Calculated properties

Task: estimate the r²SCAN result for BaAuGe [P63/mmc].
Answer: average DOS within approximately ±0.4 eV of the Fermi level 0.701 states/eV per atom

Task: estimate the SOGGA result for the (001) face of Lu$_2$Te$_3$ [#70] (18.9 Å film).
Answer: E$_{vac}$ − E$_{CBM}$ 4.1 eV

Q: What does MS-PBEl give for the point defect v$_{Zr}^{×}$ in Zr$_4$IrGa [#97] (24-atom cell, from the pure elements) (remark: doubtful: it includes the strain energy of another functional's geometry)?
A: The energy of formation is 3.2 eV.

Task: estimate the DFT-LDA result for the (100) face of ScPt$_2$Zn [#119] (5.7 Å film) (remark: doubtful: it includes the strain energy of another functional's geometry).
Answer: surface energy 2.1 J m-2

Task: estimate the r²SCAN result for the point defect Zr$_{La}$ in LaRuPdSi$_2$ [#119] (1 in 9).
Answer: average DOS within approximately ±0.4 eV of the Fermi level 0.502 states/eV per atom

Task: estimate the EV93 result for the (11-20) face of PdCo$_2$NiGe$_2$ [#156] (4.0 Å film).
Answer: WF 4.1 eV

Task: estimate the r²SCAN result for the (100) face of V$_3$C [#59] (6.2 Å film) (remark: doubtful: the run may have ended in a false, metastable or unconverged electronic or spin state).
Answer: WF 4.3 eV

Task: estimate the r2SCAN+D3(BJ) result for a two-dimensional structure of gray As [#166] (3 layers).
Answer: WF 4.2 eV
In experiments on As (R-3m), the work function is 4.72 eV (photoelectric).

Q: What does HSE give for a (101) slab of CaCu$_4$Zn$_2$ (about 8 Å thick (on the ordered crystal's own axes), with Mn for the outermost Cu)?
A: The WF is 4.1 eV.

Task: estimate the rev-vdW-DF2 result for the (100) face of CsRbPdSe$_2$ [#44] (11.5 Å film).
Answer: ionization potential (IP) 2.7 eV

Q: What does rMS-RPBEl give for the (100) face of YAu$_2$Ga$_2$ [#139] (4.0 Å film)?
A: The theoretical VBM–CBM gap is 0.0 eV.

Q: What does DFT-LDA give for the point defect Se$_{C}$ in CV$_2$ [#164] (1 in 9) (remark: doubtful: it includes the strain energy of another functional's geometry)?
A: The ΔE$_{sub}$ is 3.3 eV.